Computed values

PET-OMAD-S (machine-learned potential) predicts that rhombohedral Sc₂In₂C (R-3m) has a min. optical phonon freq. at Γ (imag. as negative) of 21.71 1/cm.